Tb2Co2In in Cmmm, no. 65 by r2SCAN meta-GGA (remark: 4f moments left out) => magnetic moment 0.00 Bohr magnetons per atom
ordered BeTe0.5Se0.5 in I-42d, no. 122 by HSE06+D3 => magnetic moment 0.00 Bohr magnetons per atom
BaZn2O3 in Cmc2_1, no. 36 by r2SCAN meta-GGA => magnetic moment 0.00 Bohr magnetons per atom
ordered Hf0.5Zr2.5Zn2 in P4mm, no. 99 by r2SCAN meta-GGA => magnetic moment 0.00 Bohr magnetons per atom
BaLa5Bi6 in C2/m, no. 12 by r2SCAN+rVV10 => magnetic moment 0.00 Bohr magnetons per atom
Sr4As2O in I4/mmm, no. 139 by r2SCAN meta-GGA => magnetic moment 0.00 Bohr magnetons per atom
MgAl10O16 in Cm, no. 8 by r2SCAN meta-GGA => magnetic moment 0.00 Bohr magnetons per atom
AgIn2Se4 in I-4 by r2SCAN+rVV10 => magnetic moment 0.00 Bohr magnetons per atom
Na3InS3 in C2/c, no. 15 by r2SCAN meta-GGA => magnetic moment 0.00 Bohr magnetons per atom
Fe13Co3 in Pm-3m, no. 221 by r2SCAN meta-GGA => magnetic moment 2.47 Bohr magnetons per atom
Rb2TiTeO6 in Fm-3m, no. 225 by r2SCAN+rVV10 => magnetic moment 0.00 Bohr magnetons per atom
La2Ni3Ga in P63/mmc by DFT (PBEsol) => magnetic moment 0.00 Bohr magnetons per atom